Computed values

According to r2SCAN meta-GGA, Tl3Np2VS6 (space group C2/m) has a sizes of spin moments (with spin-orbit coupling, Np) of 3.22 μB, a sizes of spin moments (with spin-orbit coupling, V) of 2.35 μB and a net spin moment (with spin-orbit coupling) of 9.71 μB per formula unit.
At the r2SCAN+U level, Cs2PdNp3O12 (space group R-3m) shows a sizes of spin moments (with spin-orbit coupling, Np) of 0.95 μB and a net spin moment (with spin-orbit coupling) of 0.95 μB per formula unit.